DFT results

1. zinc-blende ZnS [F-43m], Re substituting for Zn, 1 in 16: PBEsol net spin moment of the cell 1 μB, largest spin moment on one atom 0.459 μB
2. Ba4Bi2S [C2/m, #12]: PBEsol bulk modulus 27 GPa
3. Sr2Ga3 [Cmcm], (001) surface, 10.8 Å film: LDA work function 2.89 eV
4. Ba8Ag2AsP [C2/m, #12]: rSCAN (remark: doubtful: it includes the strain energy of another functional's geometry) formation energy -0.55 eV/atom
5. (100)-oriented MgMnP surface [P4/nmm, #129], 3.7 Å thick film: PBEsol+DMFT largest lasting moment of a d shell in the paramagnet 3.675 μB, largest instantaneous moment of a d shell 3.778 μB
6. (001)-oriented AcBr2I surface [Cmcm, #63], 9.5 Å thick film: TASK ionization energy 7.08 eV
7. Tl2CuAsO4 [P21, #4], antimony on the arsenic site, 1 out of 4: CAM-B3LYP calculated widest gap near the Fermi level 6.017 eV, calculated gap between filled and empty levels 6.017 eV
8. Ba2Ti13O22 [Cmce], C substituting for O (site 5 of 7), 1 in 44: HSE06 calculated widest gap near the Fermi level 0.345 eV, calculated gap between filled and empty levels 0.345 eV
9. Ba4SrAu [P21/m]: PBEsol formation energy -0.21 eV/atom
10. TaMo3Se8 [P-6m2, #187]: r²SCAN+rVV10 density of states within about 0.4 eV of the Fermi level 0.200 states/eV per atom
11. (111)-oriented Zr2Ir6B surface [Fm-3m, #225], 13.9 Å thick film: MACE-MPA-0 (machine-learned potential) surface energy 2.36 J/m2
12. Pb6Se5Te [P-3m1, #164]: PET-OMAD-S (machine-learned potential) elastic constant C44 40.95 GPa, Poisson's ratio (Hill average) 0.297, longitudinal speed of sound in a polycrystal 3.000 km/s, transverse speed of sound in a polycrystal 1.611 km/s, elastic Debye temperature 173.9 K